According to HSE06, LiCaH3 (space group I4/mcm) has a calculated band gap of 2.37 eV.